Calculated properties

Ge2Si2Y3 [C2/m, monoclinic], (001) face, 13.4 Å thick layer by r2SCAN+SOC → work function 2.9 eV
Ga2GeMgN4 [I-42m, tetragonal], (100) face, 6.9 Å thick layer by DFT (PBEsol) → work function 5.9 eV
Co2Ni [I4/mmm, tetragonal], (100) face, 6.1 Å thick layer by DFT (PBEsol) → work function 4.6 eV
Ag3Al5 [P4/mmm], (110) surface, 6.1 Å film by DFT (PBEsol) (remark: doubtful) → work function 4.4 eV